{"formula": "rearranged form of amorphous SiO2 with OH", "case": "recoil ejection of O from the surface, O atom 1.59 Å below the topmost atom, with 2 O-Si bonds to the surface, 12.58 eV recoil along the outward surface normal, 1.45 nm² cell, 0 K, single trajectory", "xc": "r2SCAN molecular dynamics", "remark": "a learned potential made the glass", "ΔE_pot(t = 4.5 fs) [eV]": 2.10, "ΔE_pot(t = 9.73 fs) [eV]": 5.67, "ΔE_pot(t = 15.32 fs) [eV]": 7.82, "ΔE_pot(t = 23.79 fs) [eV]": 8.91, "ΔE_pot(t = 32.79 fs) [eV]": 9.71, "ΔE_pot(t = 44.79 fs) [eV]": 10.20}
{"formula": "AlN(0001), with three F for every four top Al atoms", "case": "etch step *AlF + *N + HF(g) + H2O(g) → *AlF-F + *N-H + H2O(g) (HF splitting its H-F bond over AlF and N, with H2O as the proton's relay), initial-state bond distances from one N at the site to Al: 1.91, 1.93, 1.94 and 1.95 Å, surface cell of 1.00 nm²", "xc": "RPBE//r2SCAN+rVV10", "remark": "not checked against measurements; a better way to the gas may need less; other bonds change too; the polar slab has an unscreened field; the product isn't quite the equation's", "E_des of the gaseous product [eV]": 1.94}
{"formula": "PtCl2⁺ → PtCl⁺ + Cl (gas phase)", "xc": "ωB97M-V//ωB97X-D3(BJ)", "remark": "not checked against measurements", "fragmentation energy at 0 K [eV]": 2.34}
{"formula": "BN", "sg": "F-43m", "case": "C on N's site next to O on N's site, in its lowest form at each charge", "xc": "r²SCAN", "remark": "not checked against measurements", "lowest principal value of the force dipole tensor at defect charge q = 0 (positive when it dilates the crystal) [eV]": 4.8, "P2 (q = 0), elastic dipole tensor eigenvalue with P1 ≤ P2 ≤ P3 (positive for expansion) [eV]": 5.0, "maximum eigenvalue of the elastic dipole tensor Pij for q = 0 (positive = expansive) [eV]": 6.9}
{"formula": "amorphous Si3N4 with 4.3 NH2 and 4.3 NH per nm²", "case": "reaction N-H* + Ru(EtCp)2 → N-Ru(EtCp)* + EtCpH (Ru(EtCp)2 = bis(ethylcyclopentadienyl)ruthenium) at a full inhibitor layer of CF3COOH (bound by CF3COOH + NH2* → C2O2F3* + NH3; 3.4 per nm²), less one molecule per cell,, 1.16 nm² cell, gas at 10 Pa", "xc": "transition-state theory on r2SCAN+rVV10", "remark": "not checked against measurements; its edge-sharing tetrahedra may be unusually reactive; one patch of a glass that a learned potential made; the slab has a lower form; with estimated vibrations", "log10(net TOF / s⁻¹) at 150 °C, without competing reactions": -25.9, "log10(net TOF / s⁻¹) at 250 °C, without competing reactions": -21.2, "log10(net TOF / s⁻¹) at 350 °C, without competing reactions": -18.0}
{"formula": "SiOₓ glass (x = 1.5, simulated as Si44O66)", "case": "reaction Si-Si + NH3 → Si-NH2 + H-Si of one molecule with one Si-Si bond, at one 2.36 Å bond picked for a low product, with the attacked Si bonded to 2 O and 2 Si, and the leaving Si to 2 O and 2 Si at angles of 97°, 115° and 117° to the bond", "xc": "PBE0-D3(BJ) on r2SCAN+rVV10 geometries", "remark": "the same calculation in r2SCAN+rVV10 missed its lab check on reaction energies; the glass is a bond-switching model", "ΔEr with respect to the isolated gas molecule and the empty glass host (exothermic if < 0) [eV]": -1.57}
{"formula": "PtAl", "sg": "P213, no. 198", "case": "free-standing wire, 1.2 nm across and running along [110],, 54 atoms/cell, cell formula Al27Pt27, 300 K, I ∥ wire axis", "xc": "PBEsol on rescaled r2SCAN geometries", "remark": "not checked against measurements", "ballistic Landauer conductance [G₀]": 3.15, "ballistic conductance per unit cross-sectional area [×10¹⁵ S/m²]": 0.216, "ballistic conductance per area normalized to the bulk value": 1.06, "ratio of electrical conductivity to that of the bulk for a common constant relaxation time": 0.392}
{"formula": "a-InGaO (In:Ga = 3:1)", "case": "O atom (bonded to 4 In at 2.15 to 2.38 Å), pristine, quenched model 1", "xc": "LAK on r2SCAN geometries", "remark": "such values missed their lab check; a learned potential made the glass", "¹⁷O quadrupole coupling C_Q (eQV_zz/h) [MHz]": 1.73}
{"formula": "interstitial O in amorphous In-Ga-Zn oxide (In:Ga:Zn = 5:1:6)", "case": "at a site where it rests at charge 0 as a peroxide ion, with O bonded to Zn at 2.05 Å, Zn at 2.16 Å, In at 2.22 Å, and O bonded to Zn at 1.94 Å, Zn at 2.24 Å, In at 2.32 Å, Zn at 2.46 Å, Fermi level at the conduction band minimum, against ½O2", "xc": "HISS", "remark": "a learned potential made the glass; not checked against measurements, and a related check on crystals missed; a single hole may be bound too weakly; one site in one model", "energy required to form the defect in charge state -1 [eV]": 0.24}
{"formula": "Al3Sc", "sg": "Pm-3m, no. 221", "case": "L12 structure, in shear on (111) along [11-2], other stresses relaxed", "xc": "RPBE", "τ_true at shear strain γ = 17.5% [GPa]": 5.76, "τ_true at shear strain γ = 21% [GPa]": 5.93, "τ_true at shear strain γ = 22.8% [GPa]": 5.82, "τ_true at shear strain γ = 24.5% [GPa]": 5.43}
{"formula": "YPd2Si2", "sg": "I4/mmm, no. 139", "case": "(001) surface orientation, [100] transport direction, no grain boundaries, purely diffuse surface scattering", "xc": "r2SCAN + a Boltzmann size-effect model", "remark": "not checked against measurements; its bulk resistivity comes from a calculation that missed its lab check", "thin-film resistivity at 295 K and 5 nm thickness [μΩ·cm]": 36.6, "thin-film resistivity at 295 K and 10 nm thickness [μΩ·cm]": 29.4, "thin-film resistivity at 295 K and 20 nm thickness [μΩ·cm]": 25.1}
{"formula": "(001) slab in vacuum with 7 cation layers cleaved from bulk α-PbO2-type TiO2 (space group Pbcn)", "case": "Miller indices referred to a 4.5 × 5.5 × 4.9 Å cell, clean surface", "xc": "PBEsol on r2SCAN+rVV10 geometries", "remark": "not checked against measurements; these methods wrongly put other TiO2 phases below rutile", "total energy referenced to the bulk rutile structure (space group P42/mnm) [meV per cation]": 246.2, "energy of the parent bulk crystal relative to bulk rutile (P42/mnm) [meV per cation]": -23.0}
{"formula": "polar orthorhombic (Pca21) HfO2 with Mg on 3.12% of the cation sites and compensating vacancies on 1.56% of the O sites", "case": "epitaxially strained to the (111) plane of the polar phase at -1% biaxial strain, in its own lowest-energy orientation, single Hf31MgO63 SQS", "xc": "LDA", "remark": "not checked against measurements", "film energy relative to the polar orthorhombic phase (Pca2_1) film [meV per formula unit]": 0.0}
{"formula": "clean (100) surface of TiN", "case": "N atom (bonded to 2 C and Zr) of intact adsorbed Zr(NMe2)4, 0.86 nm⁻² coverage", "xc": "r2SCAN ΔSCF on r2SCAN+rVV10 geometries", "remark": "not checked against measurements; the hole is probably overscreened in this small cell; a charge-transfer final state, so the main line may lie higher", "N 1s CLS vs. N bonded to 2 C and Zr in gaseous tetrakis(dimethylamido)zirconium(IV), aligned to the vacuum level by adding the adsorbate-free slab's work function [eV]": -1.45, "final-state (screening) part of the N 1s shift (relative to N bonded to 2 C and Zr in gaseous Zr(NMe2)4, after adding the adsorbate-free surface's work function) [eV]": -1.52}
{"formula": "reaction MoCp(CO)2* → MoCp(CO)* + CO* on Mo(110)", "xc": "harmonic transition-state theory on optB88-vdW//rev-vdW-DF2", "remark": "the same calculation in rev-vdW-DF2 missed its lab check on barriers", "log10 kf(200 °C) in s⁻¹": 3.6, "log10 kf(300 °C) in s⁻¹": 5.2, "log10 kf(400 °C) in s⁻¹": 6.4}
{"formula": "single Ge-for-Ni substitution 0.3 Å under the mixed Ni–Si termination of NiSi(111)", "case": "axis convention b < a < c", "xc": "BEEF-vdW on rescaled rev-vdW-DF2 geometries", "remark": "the same calculation in rev-vdW-DF2 missed its lab check on pure metals", "E_f(Ge_Ni) vs. solid Ge and FM bulk Ni [eV]": 1.06, "energy change on moving the impurity to this site from an equivalent site 4.0 Å below the surface [eV]": -1.86}
{"formula": "MgF2 bulk phase", "sg": "P42/mnm", "case": "etch reaction MgF2(s) + H2(g) → MgHF(g) + HF(g)", "xc": "RPBE//r2SCAN+rVV10", "remark": "only r2SCAN+rVV10 has a lab check's verdict", "ΔE_rxn per atom removed (overall reaction) [eV]": 4.58}
{"formula": "gas-phase dissociative ionization e⁻ + BCl3(SMe2) → BCl3⁺ + Me2S + 2 e⁻", "xc": "CCSD(T)//ωB97X-D3(BJ)", "remark": "not checked against measurements", "reaction threshold energy from thermochemistry at 0 K [eV]": 12.20}
{"formula": "H-terminated Si(100)-(2×1) with one H per dimer atom", "case": "reaction Si-H* + MoO2Cl2 → Si-Cl* + MoHO2Cl (ligand's swap with surface hydrogen), surface cell area 1.18 nm²", "xc": "transition-state theory on rev-vdW-DF2//r2SCAN+rVV10", "remark": "not checked against measurements", "log10 of the rate constant in s⁻¹ from the adsorbed state at 300 °C": 4.1, "log10 of the rate constant in s⁻¹ from the adsorbed state at 400 °C": 5.3}
{"formula": "isolated neutral H–He atom pair", "case": "lowest-energy electronic solution found, vs. two non-interacting atoms", "xc": "scalar-relativistic Hartree-Fock", "remark": "not checked against measurements", "interatomic potential at 0.6 Å [eV]": 6.588, "interatomic potential at 0.7 Å [eV]": 4.935, "interatomic potential at 0.8 Å [eV]": 3.768, "interatomic potential at 0.9 Å [eV]": 2.887, "interatomic potential at 1 Å [eV]": 2.207, "interatomic potential at 1.1 Å [eV]": 1.679}
{"formula": "Ti", "sg": "P63/mmc, no. 194", "case": "magnesium on the titanium site at the prism-plane a-type edge dislocation, dislocation with 1/3⟨11-20⟩ Burgers vector on the (1-100) slip plane, line sense along [0001], supercell length 9.2 Å per defect along the line", "xc": "PBEsol", "nearest-neighbor distance of Mg in the bulk [Å]": 2.88, "net charge on the magnesium atom from Löwdin population analysis, in the bulk [e]": 1.05}
{"formula": "missing O atom with H added, near the boundary of amorphous HfO2 on amorphous InGaZnO4", "case": "distance from interface 1 into the amorphous HfO2: 1.1 Å", "xc": "HSE06", "remark": "one site in one model; a metastable level; the passivant doesn't stay bonded at the defect; includes a wider rearrangement of the stack; its depth differs with its charge; this method missed its lab check", "(+2/+1) charge transition level above the VBM of amorphous InGaZnO4 [eV]": 1.68}
{"formula": "amorphous In-Ga-Zn oxide (In:Ga:Zn = 2:1:1)", "case": "O atom (bonded to 2 In and 1 Zn; to 3 In and 1 Zn without the defect; 2.22 Å from the defect) at an O vacancy (charge +2; the missing O was bonded to 4 In; nearest metals In at 2.1 Å, In at 2.5 Å, In at 2.6 Å, In at 2.7 Å and Zn at 3.6 Å)", "xc": "r²SCAN", "remark": "such values missed their lab check; a learned potential made the glass; the sign means little, as η is near 1", "¹⁷O quadrupole coupling C_Q (eQV_zz/h) [MHz]": -2.67, "quadrupolar asymmetry": 0.97}
{"formula": "gas-phase dissociative ionization e⁻ + AsCl2(OEt) → AsCl(OEt) + Cl⁺ + 2 e⁻", "xc": "B2GP-PLYP-D3(BJ)//ωB97X-D3(BJ)", "remark": "not checked against measurements", "reaction threshold energy from thermochemistry at 0 K [eV]": 16.25}